Simulation summary

Crystal  System  Theory  Remark  Result
B4 ZnO  Va_O-Va_O associate, charge +1, spin 1/2, about C1 symmetry, nucleus: O with 4 Zn at 1.93 to 2.01 Å, 3.22 Å from the atom with the most spin  r2SCAN on HSE06 geometries  this charge is never the stable one  quadrupole coupling eQVzz/h of ¹⁷O -0.79 MHz; net spin on the atom (in its Voronoi cell) 0.029 electrons
AlH(CH3)2* → Al(CH3)2* + H* on Al/Rh-terminated RhAl(110)  -  harmonic transition-state theory on optB88-vdW//rev-vdW-DF2  the same calculation in rev-vdW-DF2 missed its lab check on barriers  log10 of the backward rate constant in s⁻¹ (300 °C, per site at unit coverages) 13.1; log10 of the reaction probability per collision from the gas (300 °C) 0.0
gaseous ZnBrI  name: bromoiodozinc  ωB97M-V without VV10//ωB97X-D3(BJ)  -  dipole moment 0.52 D
reaction CoCl* → Co* + Cl* on the Co/Si-terminated CoSi(100) surface  -  optB88-vdW//rev-vdW-DF2  this method puts whole depositions too far uphill  reaction energy (each species adsorbed separately) 0.78 eV